Calculated properties

formula, case, functional, remark, result
"zinc-blende-type AlN alloyed with Si, with cation-site fractions of 18.8% Si and 6.25% compensating vacancies", "no applied stress, one SQS realization with cell contents Al36Si9N48", HSE06 on r²SCAN+rVV10 geometries, this method missed its lab check, calculated electronic band gap (counting any defect levels) 3.24 eV
gaseous WO2Cl, "10 Pa partial pressure, N2 buffer gas at 100 Pa", unimolecular rate theory on r²SCAN-D4//PBE0-D3(BJ), the same calculation in ωB97M-V missed its lab check on main-group rates, log10 of the upper-bound overall first-order rate of one-step unimolecular decomposition in s⁻¹ at 100 °C -53.3; log10 of the upper-bound overall first-order rate of one-step unimolecular decomposition in s⁻¹ at 200 °C -39.3; log10 of the upper-bound overall first-order rate of one-step unimolecular decomposition in s⁻¹ at 300 °C -30.3; log10 of the upper-bound overall first-order rate of one-step unimolecular decomposition in s⁻¹ at 400 °C -24.0
"Zn–O cleavage by HCl(aq) in Zn(OH)(H2O)2–OZn(OH)(H2O)2 (In, Ga, Zn or Sn oxide model cluster, e.g. for IGZO or ITO)", "extra explicit H2O: 3, etchant: 1 mol/L, preassociated, pathway: metal binds incoming ligand first", B3LYP-D4/C-PCM, "this method missed its lab check; the metal has fewer neighbors than in many solids, so may react far more easily than its film; the metal may hold too few waters; ωB97M-V's barriers on metals are below measured ones; forms with a further bridge, which can be much lower, were left out", free energy difference at 25 °C between the two points that fix the ωB97M-V barrier (upper minus lower) 47.9 kJ mol⁻¹
second intermediate in the H3PO4-assisted hydrolysis of the Si–N bond of Si(NH2)3-N(SiH3)2 (silicon nitride cluster model) in aqueous solution, "3 further explicit waters, etchant at 1 mol/L, associative path; at this point: adduct", B3LYP-D4/C-PCM, -, length of the Si–N bond to the leaving group 1.751 Å; Si–O bond distance (new bond) 1.664 Å; angle between the newly formed bond and the leaving-group bond 115 °